DFT results

| crystal | symmetry | system | functional | remark | result |
|---|---|---|---|---|---|
| Li2MgZnTi12N16 | P4/mmm | - | r2SCAN, for the best-conducting or the mean polarisation | above a zero of ε1 at 1.51 eV that is too damped to count | lowest plasmon energy (best-conducting or mean polarization) 12.22 eV |
| Li4SiSb3 | Im-3m | - | r2SCAN, for the best-conducting or the mean polarisation | - | lowest plasmon energy (best-conducting or mean polarization) 3.89 eV |
| AgCuZnAlSe4 | I-4 | - | r2SCAN+rVV10, for the best-conducting or the mean polarisation | - | lowest plasmon energy (best-conducting or mean polarization) 1.35 eV |
| K14Cu30Au15 | P4/mmm | wavelength: 633, thickness: 10 | PBEsol, for the best-conducting or the mean polarisation | above a zero of ε1 at 1.36 eV that is too damped to count | lowest plasmon energy (best-conducting or mean polarization) 9.75 eV |
| Nb3Mo3AlSi | R3 | - | r2SCAN, for the best-conducting or the mean polarisation | above a zero of ε1 at 0.12 eV that is too damped to count | lowest plasmon energy (best-conducting or mean polarization) 20.61 eV |
| AlZrTe | P4/nmm | - | r2SCAN, for the best-conducting or the mean polarisation | above a zero of ε1 at 1.52 eV that is too damped to count | lowest plasmon energy (best-conducting or mean polarization) 17.40 eV |
| Y5SnS4 | I4/m | - | r2SCAN+rVV10, for the best-conducting or the mean polarisation | above a zero of ε1 at 1.65 eV that is too damped to count | lowest plasmon energy (best-conducting or mean polarization) 16.84 eV |
| ZnAl2Zr7N11 | P31m | wavelength: 555, thickness: 200 | r2SCAN, for the best-conducting or the mean polarisation | above a zero of ε1 at 0.64 eV that is too damped to count | lowest plasmon energy (best-conducting or mean polarization) 15.74 eV |
| SrNi12B6 | R-3m | - | r2SCAN, for the best-conducting or the mean polarisation | above a zero of ε1 at 3.72 eV that is too damped to count | lowest plasmon energy (best-conducting or mean polarization) 16.87 eV |
| Zr8N7 | C2/m | - | r2SCAN, for the best-conducting or the mean polarisation | above a zero of ε1 at 3.63 eV that is too damped to count | lowest plasmon energy (best-conducting or mean polarization) 15.15 eV |
| Ac3Os | R-3c | wavelength: 633, thickness: 10 | r2SCAN, for the best-conducting or the mean polarisation | above a zero of ε1 at 0.83 eV that is too damped to count | lowest plasmon energy (best-conducting or mean polarization) 10.71 eV |
| Ca4TlPb3 | P4/mmm | - | r2SCAN, for the best-conducting or the mean polarisation | above a zero of ε1 at 2.85 eV that is too damped to count | lowest plasmon energy (best-conducting or mean polarization) 11.72 eV |
| Pd2In2Ga | P-3m1 | - | r2SCAN, for the best-conducting or the mean polarisation | above a zero of ε1 at 1.40 eV that is too damped to count | lowest plasmon energy (best-conducting or mean polarization) 12.68 eV |
| Cu2In9O2N6 | I-4m2 | - | r2SCAN, for the best-conducting or the mean polarisation | above a zero of ε1 at 1.21 eV that is too damped to count | lowest plasmon energy (best-conducting or mean polarization) 14.57 eV |
| Sc2InS4 | Fd-3m | - | r2SCAN, for the best-conducting or the mean polarisation | above a zero of ε1 at 0.80 eV that is too damped to count | lowest plasmon energy (best-conducting or mean polarization) 18.11 eV |
| Ti3Si2N6 | P-3m1 | - | r2SCAN, for the best-conducting or the mean polarisation | - | lowest plasmon energy (best-conducting or mean polarization) 1.82 eV |
| Pt2Cu5Be5 | P4/nmm | - | r2SCAN, for the best-conducting or the mean polarisation | above a zero of ε1 at 4.10 eV that is too damped to count | lowest plasmon energy (best-conducting or mean polarization) 16.40 eV |
| HfZr | P-6m2 | - | r2SCAN, for the best-conducting or the mean polarisation | above a zero of ε1 at 0.56 eV that is too damped to count | lowest plasmon energy (best-conducting or mean polarization) 9.31 eV |
| Na9Cr5O10 | P-3m1 | wavelength: 633, thickness: 10 | r2SCAN, for the best-conducting or the mean polarisation | - | lowest plasmon energy (best-conducting or mean polarization) 2.11 eV; photon energy for an interband contribution of 1 to the imaginary permittivity (light polarized along the best-conducting direction or polarization-averaged) 0.54 eV |
| PbCuOSe | P4/nmm | wavelength: 555, thickness: 200 | PBEsol, for the best-conducting or the mean polarisation | above a zero of ε1 at 1.47 eV that is too damped to count | lowest plasmon energy (best-conducting or mean polarization) 12.24 eV |
| W4MoReO16F2 | C2/m | - | r2SCAN, for the best-conducting or the mean polarisation | - | lowest plasmon energy (best-conducting or mean polarization) 1.91 eV |
| In3Se | R-3m | - | r2SCAN+rVV10, for the best-conducting or the mean polarisation | - | lowest plasmon energy (best-conducting or mean polarization) 12.66 eV |
| LiB4 | Immm | - | r2SCAN, for the best-conducting or the mean polarisation | above a zero of ε1 at 5.60 eV that is too damped to count | lowest plasmon energy (best-conducting or mean polarization) 21.71 eV |
| Tl3TaS2 | P-6m2 | - | r2SCAN+rVV10, for the best-conducting or the mean polarisation | above a zero of ε1 at 3.73 eV that is too damped to count | lowest plasmon energy (best-conducting or mean polarization) 10.98 eV |
| AlHf7N8 | P3m1 | - | r2SCAN, for the best-conducting or the mean polarisation | - | lowest plasmon energy (best-conducting or mean polarization) 3.29 eV |
| MgAuGa | Pnma | - | r2SCAN, for the best-conducting or the mean polarisation | - | lowest plasmon energy (best-conducting or mean polarization) 12.59 eV |
| ScTiN2 | R-3m | - | r2SCAN, for the best-conducting or the mean polarisation | - | lowest plasmon energy (best-conducting or mean polarization) 1.98 eV |
| Na7SBr2 | P4/mmm | - | r2SCAN+rVV10, for the best-conducting or the mean polarisation | - | lowest plasmon energy (best-conducting or mean polarization) 2.36 eV |
| Li3CuS8 | P21/c | wavelength: 633, thickness: 10 | r2SCAN, for the best-conducting or the mean polarisation | - | lowest plasmon energy (best-conducting or mean polarization) 1.84 eV |
| NaAs | P4/mmm | - | r2SCAN, for the best-conducting or the mean polarisation | - | lowest plasmon energy (best-conducting or mean polarization) 4.54 eV |
| Li5Mg2Cu4Ge4 | F-43m | - | r2SCAN+rVV10, for the best-conducting or the mean polarisation | - | lowest plasmon energy (best-conducting or mean polarization) 2.02 eV |
| Cu3ZnS8 | R-3 | - | r2SCAN, for the best-conducting or the mean polarisation | - | lowest plasmon energy (best-conducting or mean polarization) 1.66 eV |